{"formula": "cubic In2O3", "case": "V_In–Ga_In center, ground-state configuration in each charge state", "xc": "HSE06", "remark": "the supercell may bias an open shell's anisotropy; not checked against measurements", "minimum dE_f/dε over defect orientations for biaxial tensile strain in the (001) plane, charge state 0 [meV/%]": 44, "(dE_f/dε_∥)_max over orientations, (001) biaxial strain, tension positive, q = 0 [meV/%]": 69, "strain sensitivity of the defect formation energy under [110] uniaxial tensile stress, signed minimum over orientations (q = 0) [meV/%]": -25, "rate of change of the formation energy with uniaxial-stress tensile strain along [110], q = 0, highest value over orientations [meV/%]": 69}
{"formula": "ordered Hf0.5Zr0.5O2", "sg": "Pc, #7", "case": "Y_Zr–C_O center, atomically ordered alloy, global-minimum geometry for each charge state q", "xc": "r2SCAN", "remark": "the supercell may bias an open shell's anisotropy; not checked against measurements", "dE_f/dε_∥ ((001) biaxial strain, tension positive, charge state +2, EF = E_VBM) [meV/%]": -208, "strain derivative of the defect formation energy under uniaxial tension along [100], charge state +2, Fermi level at the VBM [meV/%]": -63}
{"formula": "theta-Al2O3", "case": "Si_Al–Hf_Al center, ground-state configuration in each charge state", "xc": "HSE06", "remark": "the supercell may bias an open shell's anisotropy; not checked against measurements", "dE_f/dε_∥ ((001) biaxial strain, tension positive, charge state -1, EF = E_VBM) [meV/%]": -128, "strain derivative of the defect formation energy under uniaxial tension along [100], charge state -1, Fermi level at the VBM [meV/%]": 22}
{"formula": "α-quartz SiO2", "case": "O_i–S_O center, ground-state configuration in each charge state", "xc": "DD-r²SCAN", "remark": "the supercell may bias an open shell's anisotropy; not checked against measurements", "dE_f/dε_∥ ((001) biaxial strain, tension positive, charge state +1, EF = E_VBM) [meV/%]": -149, "minimum ∂E_form/∂ε over orientations, uniaxial tension along [100] with lateral relaxation, charge state +1, Fermi level at Ev [meV/%]": -119, "upper limit over orientations of the formation energy vs. tensile strain slope, uniaxial stress along [100], charge +1, Fermi energy at the valence band edge [meV/%]": -32}